Task: estimate the PBEsol result for the Ca₄PdAg (110) surface (P4/mcc, no. 124) (t_film = 10.4 Å).
Answer: density of states N(E) averaged over approximately E_F ± 0.2 eV 0.627 states/eV per atom

Task: estimate the vdW-DF-cx result for the CoPtPdNi (100) surface (I4̄m2, no. 119) (t_film = 3.8 Å) (remark: doubtful: it includes the strain energy of another functional's geometry).
Answer: γ_surf 2.52 J/m2